Calculated properties

| compound | symmetry | theory | computed E_g [eV] |
|---|---|---|---|
| rhombohedral ThGa2C | R-3m, no. 166 | r²SCAN | 0.00 |